Computed values

Formula & Theory & Remark & Migration barrier of the pair of substitutional Mg and a vacancy on Rh sites (along [1-10]) [eV] & Migration barrier of the pair of substitutional Mg and a vacancy on Rh sites (along [11-1]) [eV] & Migration barrier of the Mg interstitial or interstitialcy (along [1-10]) [eV] & Migration barrier of the Mg interstitial or interstitialcy (along [11-1]) [eV] \\
\hline
diffusion of Mg within the plane of the Σ3 (112)/[1$\bar{1}$0] symmetric tilt GB of FCC Rh & DFT (PBEsol) & the same calculation in r2SCAN missed its lab check & 1.49 & 1.61 & 0.68 & 0.68 \\